{"compound": "ordered Zn0.5Mg0.5", "space_group": "P4/mmm", "method": "PBEsol", "D_calc [g/cc]": 4.318, "avg. NN distance rNN [Å]": 2.821, "unit cell dimension a [Å]": 3.195, "c [Å]": 3.379, "average distance from the Zn site to its 14 nearest neighbors [Å]": 3.008}
{"compound": "CrNbO4 (chromium niobate)", "space_group": "Cmmm", "system": "ISPIN = 1", "method": "r²SCAN", "remark": "doubtful: it includes the strain energy of another functional's geometry", "total energy with respect to the ferromagnetically initialized calculation [meV per Cr atom]": 2335}
{"compound": "CNNb2", "space_group": "P3m1", "method": "PBE", "DOS near EF (about ±0.4 eV) [states/eV per atom]": 0.394}
{"compound": "HfCo5NiGe6", "space_group": "Cmm2", "system": "+0.75% uniaxial strain along [100]", "method": "PBEsol", "unit cell dimension a [Å]": 5.041, "cell length b [Å]": 8.591, "c [Å]": 7.691, "D_calc [g/cc]": 9.648, "avg. NN distance rNN [Å]": 2.424, "minimum distance from Ge to its nearest neighbors [Å]": 2.390}